Calculated properties

Cl substituting for Co at the coincidence interface of B20 CoSi(001) with bcc Ta(110), most stable site, one solute atom per 1.15 nm², matched at 6:15 surface cells, rotated by 1°, Ta strained by 2.7% and -3.2% by r²SCAN (remark: an idealized interface, with no sites tried inside the Ta; r2SCAN probably overstates its magnetism; the host has moments that may be an artifact; the interface was relaxed in a higher electronic state) => nearest Co neighbour distance from the Cl solute 2.24 angstrom, nearest Ta neighbour distance from the Cl solute 2.37 angstrom, nearest Si neighbour distance from the Cl solute 2.64 angstrom, Bader partial charge of the Cl impurity atom -0.95 e, V_Voronoi of the Cl solute 14.4 Å³